compound	space group	case	functional	remark	result
Sc$_{7}$CoCl$_{12}$	R$\bar{3}$	point defect Cl$_{i}^{0}$, 40-atom supercell, elemental reference states	DFT (LDA)	doubtful: it includes the strain energy of another functional's geometry	formation energy -1.70 eV
Cd4Al6O12S	I-43m	neutral Al-on-Cd antisite, 46-atom cell, from the pure elements	DFT (r2SCAN)	-	formation energy -1.37 eV
HfZr$_{5}$VSb$_{2}$	Amm2	-	PBEsol+DMFT	-	calculated VBM–CBM gap 0.00 eV
InGa2N3	Pmn21	-	PET-MAD-S 1.6+D3(BJ) (machine-learned potential)	-	formation enthalpy -0.49 eV/atom